{"compound": "CaCu3O4", "space_group": "Cmmm", "system": "K substituting for Ca, 1 in 4", "method": "r2SCAN meta-GGA", "DOS near E_F (about ±0.4 eV) [states/eV per atom]": 0.199, "degree of spin polarisation around E_F [%]": 4.25, "total magnetic moment per cell [μB]": 1.469, "largest on-site spin moment [μB]": 0.540}
{"compound": "ordered GeS0.375Se0.375Te0.25", "space_group": "Cm", "system": "free-standing 2D crystal, 1 layer", "method": "MS1", "remark": "doubtful", "electron affinity χ [eV]": 3.5}
{"compound": "Al2CS", "space_group": "I-42d", "system": "(110) surface, 8.9 Å film", "method": "HISS", "remark": "doubtful: it includes the strain energy of another functional's geometry", "surface energy [J m⁻²]": 1.7}
{"compound": "Ta2VFe3", "space_group": "R-3m", "system": "W substituting for V, 1 in 4", "method": "PBEsol+DMFT", "maximum long-time d-shell magnetic moment in the paramagnetic phase [μB]": 0.684, "max. instantaneous d moment [μB]": 1.926}
{"compound": "ZrRhGe", "space_group": "Pnma", "method": "OFR2", "calculated energy gap [eV]": 0.0}
{"compound": "TaCo2Ni", "space_group": "R-3m", "system": "(0001) surface, 18.5 Å film", "method": "PBEsol+DMFT", "calculated energy gap [eV]": 0.0}
{"compound": "Ag2HgSiS3Se", "space_group": "Cm", "system": "(010) surface, 3.9 Å film", "method": "SCAN+rVV10", "remark": "doubtful: it includes the strain energy of another functional's geometry", "surface energy [J m⁻²]": 0.5}
{"compound": "Ta", "space_group": "Im-3m", "method": "vdW-DF3-opt2", "bulk modulus B_0 [GPa]": 200, "experiment": "bulk modulus 200 GPa (298 K, isothermal)"}